Calculated properties

ferroelectric orthorhombic HfO2, K_i
functional: r²SCAN
remark: the guest may have taken a host atom's site; this charge state isn't settled
dNN(K–O) at q = -3: 2.31 Å

aqueous [Ag(NH2OH)(OH)] complex, linear, singlet, ligand bound by 1 amine N, protonated at O on N; ligand, in any protonation state: hydroxylamine
functional: B3LYP-D4/C-PCM with 12 explicit outer waters
avg. d(Ag–N_amine): 2.136 Å
average silver–hydroxide bond distance: 2.104 Å
no. of H-bonds donated to outer H₂O: 4
number of H-bonds accepted from outer-shell waters: 4

gas-phase ion-pair formation e⁻ + BH3(NHMe2) → BH2(NHMe2)⁺ + H⁻ + e⁻
functional: B2GP-PLYP-D3(BJ)//ωB97X-D3(BJ)
remark: not checked against measurements
Eth (thermochemical, 0 K): 8.92 eV

reaction [Ru(NH3)2(H2O)4]²⁺ ⇌ [Ru(NH3)2(OH)(H2O)3]⁺ + H⁺ in aqueous solution
functional: ωB97M-V/C-PCM//B3LYP-D4 with no outer waters and a literature proton hydration energy
remark: the same calculation in ωB97M-V/SMD missed its lab check
pKa (25 °C): 10.3

low-density amorphous structure of InGaZnO4 at 5.24 grams per cubic centimetre, Zn atom (bonded to 3 O and 1 H; to 4 O without the defect; 1.74 Å from the defect) at an O vacancy holding one H (charge +1; as H on metal; the missing O was bonded to 1 Ga and 2 Zn; nearest metals Ga at 1.9 Å, Zn at 2.1 Å, Zn at 2.2 Å, Zn at 3.0 Å and Ga at 3.0 Å)
functional: LAK on r²SCAN geometries
remark: such values missed their lab check; a learned potential made the glass; includes a lasting rearrangement of the glass
⁶⁷Zn quadrupole coupling C_Q (eQV_zz/h): -25.9 MHz

amorphous In-Ga-O with In:Ga = 1:1, O atom (bonded to 3 In and 1 Ga; 3.41 Å from the defect) at interstitial H (charge -1; as a hydroxyl; nearest metals In at 2.7 Å, In at 2.7 Å, Ga at 2.9 Å, In at 3.0 Å and In at 3.0 Å)
functional: HSE06 on r²SCAN geometries
remark: such values missed their lab check; a learned potential made the glass; metals trap two of the electrons, and in HSE06 such forms are almost never as stable as charge +1
C_Q(¹⁷O): -1.84 MHz

isolated slab with 8 metal-atom layers built from bulk P42/nmc Hf0.5Zr0.5O2 in the (100) orientation, indexing cell 3.6 × 3.6 × 5.2 Å, alternate-plane Hf/Zr order, substitution per face: 1 × (2 F for one O) per 37 Å²
functional: HSE06 on r²SCAN+rVV10 geometries
remark: this method missed its lab check; it may have no barrier to the lower form; only metastable; the k-mesh can miss a band edge
ionization energy (IE) from the bulk VBM to the mean vacuum level of the two faces: 9.12 eV

Ge(111):Br, reaction H(g) + Br* → HBr(g) (abstraction by a radical) at a surface Ge atom, 1.25 nm² slab cell
functional: rev-vdW-DF2//r²SCAN+rVV10
remark: r2SCAN+rVV10 missed its lab check on barriers; no saddle was found
energetic span of the reaction path, desorption included (largest rise from any state to a later one): 0.36 eV

polar orthorhombic (Pca21) HfO2 with Te on 3.12% of the cation sites, stress-free, one quasi-random Hf31TeO64 cell, lowest unconstrained path found for polarization reversal in 32 formula units
functional: HSE06 on r²SCAN+rVV10 geometries
calculated E_gap (at the transition state): 4.88 eV

diamond cubic Si in Fd-3m, In on Si's site next to a vacancy of Si, net spin 2 μB at charge -1 and 1 μB at charge -2
functional: DD-r²SCAN
remark: it has rearranged away from the named sites; the spin is unsure; such barriers missed their lab check, and real ones can be far lower
classical barrier for electron capture at charge state -1 (configuration-coordinate diagram): 0.00 eV
nonradiative electron capture barrier in the Marcus approximation, charge state -1 before capture: 0.00 eV

a-In–Ga–Zn–O with cation ratio In:Ga:Zn = 5:1:6, O atom (bonded to 3 In and 1 Ga; 2.72 Å from the defect) at an O vacancy (charge 0; the missing O was bonded to 2 In, 1 Ga and 1 Zn; nearest metals Ga at 1.6 Å, In at 1.8 Å, Zn at 2.3 Å, In at 2.7 Å and In at 3.5 Å)
functional: LAK on r²SCAN geometries
remark: such values missed their lab check; a learned potential made the glass; the sign means little, as η is near 1
C_Q(¹⁷O): -1.31 MHz

W5Si3 in I4/mcm, C_Si, Wyckoff position 4a of Si
functional: LAK + defect scattering theory
remark: not checked against measurements; may not be converged with the cell's size; spin-orbit coupling would change it
Δρ0,avg/c in the dilute limit: 39.9 μΩ cm per at.%